DFT results

- 2H-AlN, defect pair of Mg at the Al position and Mg at the Al position, charge +1, spin 3/2, about C1 symmetry, nucleus: N with 3 Al at 1.90 to 1.94 Å and 1 Mg at 2.13 Å, 3.46 Å from the atom with the most spin: r²SCAN on HSE06 geometries (remark: in a test radical the isotropic part was over 25% off the all-electron value) isotropic hyperfine parameter A_iso of ¹⁴N 10.2 MHz, nitrogen-14 anisotropic hyperfine parameter (A∥ − a)/2 9.00 MHz
- pristine Al(111), surface Al atom (bonded to 6 Al, and to B of the adsorbate; 0.3 Å above the adsorbate-free surface's top heavy atom) beside the adsorbed product of the step B2H6 → H* + B2H5* (B2H6 dissociates at its B-H bond), at a coverage of 0.91/nm²: r²SCAN+rVV10 (remark: the product may have lower forms) length of the shortest aluminum–aluminum bond 2.80 Å, maximum Al–Al bond length 3.01 Å, Al–B bond length to the adsorbate 2.17 Å
- 3C-SiC (F-43m), Al on Si's site next to a vacancy of C, 3C polytype, charge 0, spin 1/2, about Cs symmetry, nucleus: C with 4 Si at 1.86 to 1.89 Å, 4.88 Å from the atom with the most spin, mean of 2 alike: HSE06 hybrid DFT principal ¹³C hyperfine coupling constant of smallest magnitude 20.8 MHz, intermediate-magnitude principal value of the ¹³C hyperfine tensor 21.0 MHz, ¹³C hyperfine tensor eigenvalue with the largest absolute value 31.5 MHz, core spin-polarisation contribution to the ¹³C Fermi contact term -3.25 MHz
- amorphous In-Ga-O with In:Ga = 1:1, O atom (neighbours Ga at 1.82 Å (which has 4 O), Ga at 2.00 Å (4 O), In at 2.16 Å (6 O), In at 2.31 Å (6 O); 2.33 Å from the defect) at an O vacancy holding one H (charge +1; as H on metal; the missing O was bonded to 1 In and 2 Ga; nearest metals Ga at 1.9 Å, In at 2.2 Å, Ga at 2.4 Å, Ga at 2.9 Å and Ga at 3.5 Å): HSE06 on r²SCAN geometries (remark: such values missed their lab check; a learned potential made the glass) oxygen-17 quadrupolar coupling C_Q -3.47 MHz, EFG asymmetry parameter η 0.13
- monoclinic HfO2 (P21/c), Ca on Hf's site next to W on Hf's site, charge -2, spin 1, about C1 symmetry, nucleus: Hf with 7 O at 2.05 to 2.23 Å, 3.41 Å from the atom with the most spin: r²SCAN on HSE06 geometries Voronoi atomic spin population ρ 0.004 electrons
- amorphous indium gallium zinc oxide with an atomic ratio of In:Ga:Zn = 3:2:1, O atom (bonded to 2 In and 1 Zn at 1.89 to 2.07 Å), defect-free quenched configuration #8: r2SCAN meta-GGA (remark: such values missed their lab check; a learned potential made the glass) oxygen-17 quadrupolar coupling C_Q 4.19 MHz, EFG asymmetry parameter η 0.73
- amorphous InGaZnO4, O atom (of those within 4 Å) whose 1s level changes most at interstitial H (charge -1): HSE06 ΔSCF on r²SCAN geometries (remark: not checked against measurements; a learned potential made the glass; without the cell's charged background, about 0.2 eV higher per unit of positive charge; some sites aren't minima in HSE06; some sites include a lasting rearrangement of the glass; most sites probably have a lower form) mean core-level binding-energy shift ΔEB of O 1s (4 sites bonded to 1 In and 2 Ga, zero at the O average of the defect-free film) 0.30 eV, O 1s core-level shift (CLS) averaged over the 5 sites with 1 In, 1 Ga and 1 Zn as bonded neighbours, referenced to the mean O binding energy in the defect-free film -0.37 eV
- beta-Si3N4, defect pair of Ge at the Si position and Hf at the Si position, M_tot = 1 μ_B at q = -1, M_tot = 0 μ_B at q = -2, metastable state at q = -1: HSE06 hybrid DFT (remark: it has rearranged away from the named sites; one charge is never the lowest (negative U); such energies were too low in their lab check) vertical luminescence energy for conduction-band electron capture, initial defect charge -1 1.48 eV, vertical excitation energy from the defect level to the CBM, initial charge state -2 4.28 eV, vertical PL energy, valence band hole captured by the defect at q = -2 1.48 eV, vertical optical ionization energy, hole to the valence band, initial charge state -1 4.29 eV
- gas-phase ion-pair dissociation e⁻ + AsCl2(NiPr2) → AsCl(NiPr2)⁺ + Cl⁻ + e⁻: ωB97M-V//ωB97X-D3(BJ) (remark: not checked against measurements) thermochemical threshold at 0 K 6.33 eV
- zinc-blende InP (F-43m), S on P's site next to a vacancy of P, charge +1, spin 1/2, about C1 symmetry, nucleus: In with 3 P at 2.56 to 2.62 Å and 1 In at 3.23 Å, 4.08 Å from the atom with the most spin: PBEsol on HSE06 geometries (remark: this charge is never the stable one; the isotropic part lacks core polarization) isotropic hyperfine coupling constant a_iso for ¹¹⁵In 854 MHz, anisotropic ¹¹⁵In hyperfine interaction constant b (A∥ = a + 2b) 30.1 MHz
- the reaction TaI* → Ta* + I* on Al-terminated Al3Ta(110) precovered with 9.3 C per nm², 1.4 nm² cell: r²SCAN+rVV10//rev-vdW-DF2 (remark: the same calculation in rev-vdW-DF2 missed its lab check on clean surfaces' barriers; the layer has a lower arrangement that the search missed; the surface itself rearranges; counts from the reactant's rearranged layer; the search may have missed a lower arrangement of the layer; may include a further rebuilding of the surface) transition-state destabilization relative to the clean surface, both energies referenced to the gas (positive = less stable) -2.60 eV
- [Ti(C2O4)2(H2O)3] in water, pentagonal bipyramidal, singlet, ligand bound by 4 carboxyl O; ligand, in any protonation state: oxalate: ωB97M-V/SMD//B3LYP-D4 with no outer waters q_IAO(Ti) 1.58 e, mean intrinsic atomic orbital charge per oxalate ligand -1.14 e, mean IAO fragment charge per aquo ligand 0.23 e, highest IAO charge on any H atom 0.455 e
- HfZrO4 (Pc), W on Hf's site, polar orthorhombic phase, Hf and Zr in alternate (001) planes, charge -2, spin 1, about C1 symmetry, nucleus: W with 6 O at 2.07 to 2.28 Å and 1 Zr at 2.87 Å, part of the defect and with the most spin: PBEsol on HSE06 geometries (remark: transition-metal guests' couplings missed their lab check; this charge is never the stable one; the orbital term is left out, and may be large; the isotropic part lacks core polarization) ¹⁸³W anisotropic HFCC (A∥ − A_iso)/2 6.97 MHz
- (CH3)3SiN(CH3)2 adsorbed on clean ZrN(100), undissociated, 0.73 molecules/nm²: rev-vdW-DF2 shortest N-Zr bond length between adsorbate and surface 2.63 Å
- rutile TiO2 with 1 Ti replaced by In and 1 by Ta in a supercell of 16 formula units, energetically most favorable arrangement found, stress-free monoclinic cell (Cm), referred to ideal rutile axes with a ≤ b: DFT-LDA (remark: not checked against measurements; the rutile cell can't hold a distortion that may lower it) lattice parameter along the a axis 4.584 Å, unit-cell dimension b 4.584 Å, c-axis length 2.948 Å, volume per formula unit 30.97 Å³, maximum deviation from 90° of the angles between lattice vectors 0.1 °
- Be (P63/mmc, No. 194), [0001] tensile deformation with full transverse and shear relaxation: RPBE true tensile stress at 1% strain 3.58 GPa, true tensile stress at 2.5% strain 8.74 GPa, true tensile stress at 5% strain 15.4 GPa, true tensile stress at 7.5% strain 18.4 GPa, true tensile stress at 10% strain 20.2 GPa, true tensile stress at 12.5% strain 21.0 GPa
- NiSi (Pnma, No. 62), Ge_Si–C_Ni pair with C off-center, MnP-type structure, 96-site supercell, pair separation 2.39 Å, lattice-site separation 2.36 Å, no shared host neighbors, C coordinated by 3 Si and 1 Ni: r2SCAN meta-GGA (remark: not checked against measurements; may include binding to the vacancy beside C) binding energy of the complex (positive if association is favoured) 0.029 eV
- the reaction Co(EtCp)2* → Co(cyclo[C(CHCH3)CHCHCHCH])(EtCp)* + H* on Co/Si-terminated CoSi2(110): rev-vdW-DF2 (remark: this method missed its lab check) activation energy from the adsorbed reactant 0.92 eV, transition-state energy relative to the gas-phase reactant -0.83 eV
- amorphous Ga-Zn-O with Ga:Zn = 1:2, O atom (bonded to 2 Ga and 1 Zn; 2.87 Å from the defect) at an O vacancy holding two H (charge 0; as two H on metals; the missing O was bonded to 1 Ga and 3 Zn; nearest metals Zn at 2.0 Å, Ga at 2.2 Å, Zn at 2.3 Å, Zn at 2.3 Å and Ga at 3.3 Å): r2SCAN meta-GGA (remark: such values missed their lab check; a learned potential made the glass) oxygen-17 quadrupolar coupling C_Q 5.19 MHz, EFG asymmetry parameter η 0.35
- α-cristobalite SiO2(101) surface with 4.9 single silanol groups/nm², reaction O-Zr(NEtMe)(OH)2* + H2O → O-Zr(OH)3* + HNEtMe (co-reactant's ligand exchange; following O-H* + Zr(NEtMe)4 → O-Zr(NEtMe)3* + HNEtMe and then O-Zr(NEtMe)3* + H2O → O-Zr(NEtMe)2(OH)* + HNEtMe and then O-Zr(NEtMe)2(OH)* + H2O → O-Zr(NEtMe)(OH)2* + HNEtMe; the grafted Zr is bonded to one O and one OH of the surface), cell area 1.63 nm²: rev-vdW-DF2//r²SCAN+rVV10 (remark: r2SCAN+rVV10 missed its lab check on barriers) activation energy from the adsorbed state 0.13 eV, energy of the transition state with respect to the infinitely separated reactants -0.50 eV, ΔE‡_rev (adsorbed products → TS) 1.02 eV, overall barrier Eb (biggest climb from any state to a downstream state, up to and including desorption) 0.99 eV
- LiF (Fm-3m, No. 225), (111) slab, stepped cleavage, slab 16.1 Å thick, in-plane lattice vectors of 5.64 and 5.64 Å at 60° to each other, fluorine atom 0.88 Å deeper than the top atom of one face: r2SCAN meta-GGA (remark: a lower structure may be missing; may depend on the slab's thickness) Bader effective charge Q -0.91 e, shortest fluorine-lithium distance 1.772 Å
- RhCl(PF3)2* → Rh(PF3)2* + Cl* on Rh(211) already carrying 7.3 × 10¹⁴ CO/cm², supercell area of 1.78 nm²: optB88-vdW//rev-vdW-DF2 (remark: the same calculation in rev-vdW-DF2 missed its lab check on clean surfaces' barriers; it may split as it lands) activation energy from the adsorbed reactant 0.12 eV
- a free-standing (10-10) film of 6 cation layers cut from wurtzite (P63mc) GaN, 2×1 cell, bare, doped with 1 In for Ga per 33 Å² cell, dopants in the second cation layer: r²SCAN on r²SCAN+rVV10 geometries (remark: not checked against measurements) solution energy (taking up wurtzite InN and giving off wurtzite GaN) 0.297 eV per In, dopant-induced shift in the vacuum-level step ΔE_vac (dopant side minus far side) -0.18 eV
- gas-phase formation of ZrH3F and HF from ZrH2F2 and H2 by protonolysis: collision-limit rate theory on ωB97M-V//ωB97X-D3(BJ) (remark: this method missed its lab check on rates; no saddle was found, and the real rate may be far lower) upper bound on log10(reaction probability per collision) at 100 °C (high-pressure limit) -31.7, upper bound on log10(reaction probability per collision) at 200 °C (high-pressure limit) -25.0, upper bound on log10(reaction probability per collision) at 300 °C (high-pressure limit) -20.6, upper bound on log10(reaction probability per collision) at 400 °C (high-pressure limit) -17.5